First-principles data

We ran r2SCAN on the strontium calcium rhodium oxide Sr2CaRhO6 (P21/c, #14) and found that its computed least direct gap is 0.64 eV.
When the Pt-In compound PtIn4 (P4/mmm, #123) is calculated with r2SCAN, the formation energy is -0.3 eV/atom.
We ran r²SCAN+U on Hf2Mo2I5Cl9 (P1, #1) and found that its magnetic moment is 0.0 μB/atom.
We ran PBE on Sr3As2S (P-62m) and found that its density is 4.02 g/cm³, its energy above competing phases is 118 meV/atom, its cohesive energy is 3.63 eV/atom and its states at Fermi level is 0.10 per eV per atom.
We ran r2SCAN on the Gd-Ag-In compound Gd4Ag15In5 (R3m, #160) (remark: the magnetic order is undecided) and found that its largest atomic moment is 7.30 μB, its size of the spin polarisation at Fermi level is 55 % and its lead of parallel spins over the best other order is 0.0 meV per magnetic atom.
When the sodium gold carbide NaAuC2 (P4/mmm, #123) is calculated with r2SCAN, the density is 5.60 g/cm³, the energy above competing phases is 367 meV/atom and the cohesive energy is 4.74 eV/atom.
When LiGeBO4 (I-4, #82) is calculated with r2SCAN, the density is 3.67 g/cm³, the energy above competing phases is -15 meV/atom and the cohesive energy is 5.55 eV/atom.
When Eu3Mg (Immm) is calculated with r2SCAN, the magnetic moment is 5.9 μB/atom.
When Ba2LaO2(AsO4) (Amm2) is calculated with HSE06, the computed band gap is 4.4 eV.
When the potassium iron vanadium oxide KFeVO4 (Cc, #9) is calculated with r²SCAN+U, the computed least direct gap is 1.81 eV.
We ran r2SCAN on Rb6AuO2I (Fm-3m, #225) and found that its density is 4.23 g/cm³, its energy above competing phases is 10 meV/atom and its cohesive energy is 2.54 eV/atom.
When the barium mercury arsenide Ba2HgAs2 (Cmce, #64) is calculated with r²SCAN with spin-orbit coupling, the spin splitting at the valence edge in r2SCAN is 0.000 meV, the Rashba coefficient of the valence edge in r2SCAN is 0.00 eV Å, the spin splitting at the conduction edge in r2SCAN is 0.000 meV, the Rashba coefficient of the conduction edge in r2SCAN is 0.00 eV Å and the valley splitting of the valence edge in r2SCAN is 0.000 meV.
When cadmium tellurite (CdTeO3) (Pnma, #62) is calculated with PBE, the formation energy is -1.1 eV/atom. In experiments on CdTeO3 (amorphous), the formation enthalpy is -618 kJ/mol.
When the lithium titanium oxide Li3Ti4O9 (Cm, #8) is calculated with r2SCAN, the formation energy is -3.1 eV/atom.
We ran r²SCAN+U on cubic perovskite rubidium nickel fluoride and found that its magnetic moment is 0.0 μB/atom. In the lab, RbNiF3 (6H hexagonal perovskite, P63/mmc) shows a saturation moment per atom of 0.152 μB (4.2 K).
When nickel(II) pyrophosphate (Ni2P2O7) (C2/m, #12) is calculated with r²SCAN+rVV10, the density is 4.25 g/cm³ and the cohesive energy is 5.37 eV/atom. In experiments on Ni2P2O7 (C2/m), the density is 4.1698 g/cm³ (β, single crystal, 853 K, X-ray density, high-temperature Weissenberg X-ray).
We ran PBEsol+DMFT at 600 K on the strontium magnesium cobalt oxide Sr3MgCoO6 (R-3c, #167) (double counting: following, kelvin: 600) and found that its magnetic ions' share of the states at the poorer edge of that gap is 76 %.
We ran r2SCAN on Mn2Se2S (R-3m) and found that its density is 4.86 g/cm³, its energy above competing phases is 66 meV/atom, its cohesive energy is 3.68 eV/atom and its states at Fermi level is 0.23 per eV per atom.
We ran r2SCAN on SbSF (Cmc21, #36) and found that its density is 4.39 g/cm³, its energy above competing phases is 51 meV/atom and its cohesive energy is 3.35 eV/atom.
When Li2Mn3O6 (C2/m) is calculated with r²SCAN+U, the largest atomic moment is 3.25 μB, the magnetisation is 0.00 T, the size of the spin polarisation at Fermi level is 0.0 % and the lead of parallel spins over the best other order is -6 meV per magnetic atom.
We ran r2SCAN on the strontium nitride Sr2N3 (P1, #1) and found that its computed band gap is 0.2 eV.
We ran r²SCAN+rVV10 on the copper zinc sulfide Cu2ZnS2 (I-42d, #122) and found that its computed least direct gap is 1.99 eV.
When Sr2Pb(PO4)2 (R3m, #160) is calculated with r²SCAN+rVV10, the magnetic moment is 0.0 μB/atom.
We ran r2SCAN on LiZnBO3 (Cc, #9) and found that its magnetic moment is 0.0 μB/atom.
We ran r²SCAN+rVV10 on HgSnTeO6 (P42nm, #102) and found that its formation energy is -1.2 eV/atom.
We ran r2SCAN on Li4Ag2Sb4S9 (C2/m, #12) and found that its density is 3.88 g/cm³ and its cohesive energy is 3.18 eV/atom.
We ran r2SCAN on YbBrF (P4/nmm, #129) and found that its computed band gap is 0.8 eV.
When the Na-Rh-Zn-Sn compound NaRh6Zn4Sn (I4/mmm, #139) is calculated with r2SCAN, the computed band gap is 0.0 eV.
When lithium hexafluoroantimonate(V) (LiSbF6) (R-3, #148) is calculated with HSE06, the computed band gap is 7.8 eV.
When the scandium niobium boride ScNb4B6 (Cmmm, #65) is calculated with r2SCAN, the volume is 11 Å³/atom.
We ran r²SCAN+U on the sodium iron scandium oxide Na2FeScO4 (R-3m, #166) and found that its volume is 11 Å³/atom.
We ran r2SCAN on the vanadium cobalt boride VCo3B6 (Amm2, #38) and found that its density is 6.40 g/cm³, its energy above competing phases is 107 meV/atom, its cohesive energy is 5.91 eV/atom and its states at Fermi level is 0.40 per eV per atom.